1. antipolar orthorhombic (Pbca) Hf0.5Zr0.5O2 doped with 3.12 cat.% Sr, charge-compensated by oxygen vacancies on 1.56% of the O sites, Zr16Hf15SrO63 SQS supercell, one configuration, matched to the polar phase's (111) plane at -1% biaxial strain, own lowest-energy orientation: r2SCAN+rVV10 effective coordination number of Sr 6.2, mean bond length of strontium atoms 2.446 Å, effective coordination number of Hf 6.7, mean bond length of hafnium atoms 2.123 Å, effective coordination number of Zr 6.7, mean bond length of zirconium atoms 2.142 Å
2. α-quartz SiO2(10-10) with 7.6 vicinal silanols per nm², etch step (*O)2SiF2 + HF(g) + H2O(g) → (*O)SiF3 + *OH + H2O(g) (HF breaking the Si-O back bond, with H2O as the proton's relay; once the site has reacted with 1 HF), supercell cross-section 1.31 nm²: HSE06-D3(BJ)//r2SCAN+rVV10 with a ωB97M-V cluster correction (remark: not checked against measurements; a better way to the gas may need less) desorption energy E_des of the volatile product -0.01 eV
3. 4H-SiC (space group P63mc), vanadium (V, which isn't a vacancy) on Si's site next to interstitial H, on the hexagonal site of Si, net spin 2 μB at charge 0 and 1 μB at charge -1, in a metastable form at charge 0: DFT (r2SCAN) (remark: a lower electronic state was found; one vibration describes it poorly; from an extrapolated curve; such barriers missed their lab check, and real ones can be far lower) activation barrier for capture of an electron at charge 0, Marcus model 0.01 eV
4. GaSb (F-43m) with Be on 6.25% of the Ga sites (1.1×10²¹ cm⁻³), periodic array of neutral dopants, at the undoped r2SCAN+rVV10 lattice, no spin-orbit coupling: DFT (r2SCAN) (remark: not checked against measurements) free holes per dopant 1
5. product complex of the gas-phase protolysis Ru(CH3)Cp(CO)2 + HI → Ru(CH3)I(CO)2 + CpH, 2S+1 = 1: ωB97X-D3(BJ) distance between the Ru and C atoms whose bond is broken in the reaction 2.17 Å, Ru–C Mayer BO (bond cleaved in the reaction) 2.06, distance between the H and I atoms whose bond is broken in the reaction 2.74 Å, H–I Mayer BO (bond cleaved in the reaction) 0.00, r(Ru–I) for the bond made in the reaction 2.74 Å, Ru-I MBO (bond formed on reaction) 0.82
6. C on O's site with added H near the interface of amorphous Al2O3 on bixbyite In2O3(001), 0.4 Å into the amorphous Al2O3 from interface 1: HISS (remark: one site in one model; includes a wider rearrangement of the stack; not checked against measurements) energy required to remove the H atom to a free neutral atom at fixed defect charge +3 3.22 eV, energy required to remove the H atom to a free neutral atom at fixed defect charge +2 3.13 eV, energy required to remove the H atom to a free neutral atom at fixed defect charge +1 3.02 eV, energy required to remove the H atom to a free neutral atom at fixed defect charge 0 4.12 eV
7. hydroxylated α-Al2O3(0001) surface with 15.3 bridging OH groups per nm², band of the antisymmetric C-H stretch of CH3 bonded to Si (4 modes per cell) at the reacting site before the step O-H* + O-SiMe2(NMe2)* → (O)2SiMe2* + HNMe2 (earlier: SiMe2(NMe2)2 binds at O-H and loses NMe2 as HNMe2), supercell cross-section 1.4 nm²: r2SCAN+rVV10 average interatomic distance in the bonds that stretch 1.095 Å, Cartesian interatomic force constant along the bond 30.0 eV/Å²
8. amorphous indium gallium zinc oxide with an atomic ratio of In:Ga:Zn = 3:2:1, O atom (bonded to 2 In and 1 Ga; 2.70 Å from the defect) at interstitial H (charge -1; as a hydroxyl; nearest metals In at 2.5 Å, In at 2.6 Å, Ga at 2.6 Å, In at 2.6 Å and In at 2.8 Å): DFT (r2SCAN) (remark: not checked against measurements; a learned potential made the glass; it may ionize in a larger cell; metals trap two of the electrons, and in HSE06 such forms are almost never as stable as charge +1; without the cell's charged background, about 0.2 eV higher per unit of positive charge; with the core hole its sign may differ) initial-state O 1s core-level binding energy shift relative to the O average in the defect-free film -0.34 eV, initial-state ΔBE(O 1s) vs. the same atom without the defect -0.17 eV
9. gaseous SiF2(NH3), name: amminedifluorosilicon: binary-encounter-Bethe (BEB) theory on G0W0 levels//ωB97X-D3(BJ) (remark: not checked against measurements) total ionisation cross section σ_ion for 70 eV electrons 8.41 Å², total ionisation cross section σ_ion for 100 eV electrons 8.50 Å², total ionisation cross section σ_ion for 200 eV electrons 7.18 Å², total ionisation cross section σ_ion for 500 eV electrons 4.45 Å², total ionisation cross section σ_ion for 1000 eV electrons 2.76 Å²
10. O at an interstitial site in amorphous In-Ga-Zn oxide (In:Ga:Zn = 5:1:3 at. ratio), site-averaged value: DD-PBE0 (remark: a learned potential made the glass; not checked against measurements; it may sooner change its charge at most sites; a lower hop is often missed) lowest single-hop barrier (charge -2, the spare oxide ion moves on) 0.99 eV, lowest single-hop barrier (charge 0, the O-O bond passes to another pair of O) 1.46 eV
11. a Si dangling bond (backed by three C) with B in place of the Si near the interface of SiO2 on the polar faces of 4H-SiC (model 3), 0.7 Å into the 4H-SiC from interface 1, the Si face, (0001), of 4H-SiC against SiO2: hybrid DFT (HSE06) (remark: one site in one model) net spin polarization N↑ − N↓ in charge state -2 0.00 μB, distance from the B atom to its nearest bonded neighbor, C, in the -2 charge state 1.683 Å, IAO charge on the boron atom (q = -2) -0.23 e
12. Al2O3 on (110)-oriented In0.5Ga0.5As, O atom (bonded to 3 Al at 1.76 to 1.86 Å; 3.3 Å from the defect's centre; 1.7 Å into the amorphous Al2O3 from the interface) at a Ga dangling bond (backed by three As) with added F (charge 0; 0.6 Å into the In0.5Ga0.5As from the interface) in a stack: r2SCAN ΔSCF on HSE06 geometries (remark: atoms' shifts narrowly missed their lab check; one small model of the interface; the alloy is an ordered stand-in) O 1s core-level shift relative to the same atom in the defect-free structure -0.39 eV
13. a-Si3N4 with coverages of 4.3 nm⁻² for F and 4.3 nm⁻² for NH, etch step H(g) → H (on the site's neighbour N), with none of the surface's bonds parted (the first reaction of H• near the Si-N back bond (to *NH) of (*N)2(*NH)SiF), near the site: one N that starts bonded to H at 1.01, Si at 1.69 and Si at 1.71 Å, 1.16 nm² cell: HSE06-D3(BJ)//r2SCAN+rVV10 (remark: this method missed its lab check on barriers; another bond may react more easily; its edge-sharing tetrahedra may be unusually reactive; one patch of a glass that a learned potential made; one site of one small amorphous model; semilocal DFT tends to lower or remove radicals' barriers; the surface is metastable, as it has a lower form) activation barrier relative to the adsorbed reactants 0.84 eV, ΔETS vs. isolated reactants 0.82 eV, reverse activation barrier 1.56 eV, overall barrier height (largest energy of any state relative to any preceding state) 0.84 eV
14. cluster of 6 Rh atoms on the bare monoclinic ZrO2(-111) surface, lowest-energy structure found, unreacted with the surface: rev-vdW-DF2 (remark: the same calculation in r2SCAN+rVV10 missed its lab check; rests on an intact structure that is metastable against reacting with the surface) island binding energy per atom with respect to well-separated adatoms (> 0 if bound) 1.32 eV, binding energy of one atom to the rest of the adsorbed cluster, relative to an isolated adatom (positive if bound) 1.55 eV
15. gas-phase dissociation MoF5(hmds) → MoF4(hmds) + F, hmds: bis(trimethylsilyl)amido: ωB97M-V//ωB97X-D3(BJ) (remark: not checked against measurements) 0 K bond dissociation energy 3.20 eV
16. SiH3CH3* → SiH2CH3* + H* elementary reaction on Si-terminated MnP-type RhSi ((011) facet, axes b < a < c) with an F precoverage of 10.1 per nm², cell cross-section 1.58 nm^2: harmonic transition-state theory on rev-vdW-DF2 (remark: this method missed its lab check on clean surfaces' barriers; the surface itself rearranges; the layer rearranges into a lower form than its reference; the layer has a lower arrangement that the search missed; counts from the reactant's rearranged layer; may include a further rebuilding of the surface; the barrier may be too low, as DFT didn't follow the whole path) log10 k_fwd (s⁻¹) at 200 °C 11.4, log10 k_fwd (s⁻¹) at 300 °C 11.6, log10 k_fwd (s⁻¹) at 400 °C 11.6
17. layered hexagonal (held flat) AlN with Si on 4.17% of the cation sites and C on 4.17% of the anion sites, stress-free, one quasi-random Al46Si2C2N46 cell: r2SCAN+rVV10 (remark: not checked against measurements) total energy relative to the wurtzite structure 244.9 meV per formula unit
18. gas-phase dissociative ionization e⁻ + PH(NEt2)2 → P(NEt2)2⁺ + H + 2 e⁻: PBE0-D3(BJ)//ωB97X-D3(BJ) (remark: not checked against measurements) thermodynamic threshold energy at 0 K 8.37 eV
19. Sb adatom on Ni(111): RPBE (remark: not checked against measurements) adsorption energy relative to the free atom (negative = bound) -3.458 eV
20. amorphous Ga-Zn oxide (Ga:Zn = 1:5), Zn atom (bonded to 3 O; to 4 O without the defect; 1.63 Å from the defect) at an O vacancy (charge 0; the missing O was bonded to 1 Ga and 3 Zn; nearest metals Zn at 1.5 Å, Zn at 1.6 Å, Zn at 1.6 Å, Ga at 2.6 Å and Zn at 3.2 Å): DFT (r2SCAN) (remark: such values missed their lab check; a learned potential made the glass) ⁶⁷Zn C_Q 19.3 MHz, electric-field-gradient (EFG) asymmetry η 0.14
21. Zn/W co-doped zinc-blende GaN (12.5% Zn and 4.17% W, as fractions of cation sites), fully relaxed Ga40Zn6W2N48 supercell, one special quasi-random structure: DFT (r2SCAN) (remark: not checked against measurements) unit-cell edge length a 4.528 Å
22. monoclinic HfO2 (space group P21/c), Nb atom occupying a Hf lattice site adjacent to a Zr atom occupying a Hf lattice site (Nb_Hf–Zr_Hf), charge 0, spin 1/2, about C1 symmetry, nucleus: O with 1 Nb at 2.00 Å and 2 Hf at 2.07 to 2.13 Å, 2.0 Å from the atom with the most spin: r2SCAN on HSE06 geometries spin density integrated over the atom's Voronoi cell 0.028 electrons
23. bare Pt(111), ordered monolayer of the carboxylic acid C13H23F3O2 (R-COOH → RCOO* + ½ H2, R = 12,12,12-trifluorododecyl), 5 molecules per nm², 1 per cell: rev-vdW-DF2 number of gauche dihedrals in the tail chains 0 per cell, average number of bonds to the surface 2 per molecule, mean molecule–substrate oxygen–platinum bond distance 2.12 Å
24. perovskite BaTiO3 with 1 Sc for Ti and 1 interstitial H in 8 formula units, lowest arrangement found, stress-free, space group P1: DFT-PBEsol (remark: not checked against measurements) lowest Γ-point optical phonon frequency (41-atom cell, no LO-TO splitting) 90 1/cm, Gamma-point frequency of the top optical branch (41-atom cell, nonanalytic term omitted) 3061 1/cm
25. abstraction reaction Cu(dmap)2(g) + H(g) → Cu(CH3N(CH3)CH2C(CH3)O)(dmap)(g) + H2(g), dmap: 1-dimethylamino-2-propoxide: r2SCAN-D4//ωB97X-D3(BJ) (remark: the same calculation in ωB97M-V missed its lab check on activation energies; spin-contaminated) H(TS) − H(separated reactants) at 298 K on the singlet (S = 0) surface -25.8 kJ/mol
26. clean GaN(10-10), reaction N2H4(g) → N2H3* + H* (dissociative adsorption; N2H3 goes to the Ga atom and H to the N atom) at two top atoms that face each other across a trough (bare Ga and bare N), 1.32 nm² cell: RPBE//r2SCAN+rVV10 (remark: r2SCAN+rVV10 missed its lab check on barriers) activation barrier relative to the adsorbed state 0.13 eV, energy of the transition state above the separated reactants -1.09 eV, barrier for the reverse reaction 0.58 eV
27. NiCl2(10-14) with one added NiCl2 unit, reaction Ni* + 2 Cl* + HI(g) → NiClI(g) + HCl(g) at the added Ni atom (originally bonded to 4 Cl), 1.44 nm^2 surface supercell: r2SCAN+rVV10 (remark: this method missed its lab check on which materials etch) overall energy of reaction per atom etched 1.23 eV
28. a Ga dangling bond (backed by three N) with Ge in place of the Ga near the interface of SiO2 on the polar faces of GaN, 0.6 Å into the GaN from interface 1, the Ga face, (0001), of GaN against SiO2: DFT (r2SCAN) (remark: one site in one model; one charge is only metastable; the carrier is trapped on other atoms nearby; the same calculation in HSE06 missed its lab check) defect transition level (0/-1) above EV of GaN 2.80 eV, defect transition level (-1/-2) above EV of GaN 3.43 eV
29. amorphous indium gallium zinc oxide with an atomic ratio of In:Ga:Zn = 1:1:2, O atom (bonded to 2 In and 1 Ga; 3.96 Å from the defect) at interstitial H (charge -1; as a hydroxyl; nearest metals Ga at 2.3 Å, Zn at 2.5 Å, Ga at 2.5 Å, Ga at 2.8 Å and Zn at 3.0 Å): LAK on r2SCAN geometries (remark: such values missed their lab check; a learned potential made the glass; metals trap two of the electrons, and in HSE06 such forms are almost never as stable as charge +1; includes a lasting rearrangement of the glass) ¹⁷O QCC (C_Q) 3.79 MHz
30. otherwise H-terminated Si(110), gain peak (mostly the symmetric Si-H stretch of SiH3 bonded to Ge) in the infrared difference spectrum (after less before, reacting groups only, field normal to the surface, 20 cm-1 line width) of the step Si2H6(g) → SiH3* + SiH3* (at two bonded surface atoms (bare Si and bare Ge)), supercell cross-section 1.3 nm²: r2SCAN+rVV10 (remark: the product may have lower forms) band position (harmonic approximation) 2197 1/cm
31. gaseous Zn(OtBu), name: (tert-butoxo)zinc: G0W0@ωB97X-D3(BJ)//ωB97X-D3(BJ) (remark: not checked against measurements) electron binding energy of occupied level 7, numbered downward from the highest with degenerate levels taken together 13.0 eV, electron binding energy of occupied level 8, numbered downward from the highest with degenerate levels taken together 13.9 eV, electron binding energy of occupied level 9, numbered downward from the highest with degenerate levels taken together 15.2 eV, electron binding energy of occupied level 10, numbered downward from the highest with degenerate levels taken together 15.2 eV, electron binding energy of occupied level 11, numbered downward from the highest with degenerate levels taken together 15.3 eV, electron binding energy of occupied level 12, numbered downward from the highest with degenerate levels taken together 15.3 eV
32. amorphous In-Ga-Zn oxide (In:Ga:Zn = 4:1:1), O atom (bonded to 3 In and 1 Ga; 2.82 Å from the defect) at an O vacancy with one H 3.2 Å away (charge -1; as H on metal; the missing O was bonded to 2 In, 1 Ga and 1 Zn; the metals nearest to the vacant site are Ga at 1.5 Å, In at 1.9 Å, In at 2.1 Å, Ga at 3.7 Å and In at 3.8 Å): LAK on r2SCAN geometries (remark: such values missed their lab check; a learned potential made the glass; it may ionize in a larger cell; metals trap two of the electrons, and in HSE06 such forms are almost never as stable as charge +1; includes a lasting rearrangement of the glass) ¹⁷O QCC (C_Q) -2.32 MHz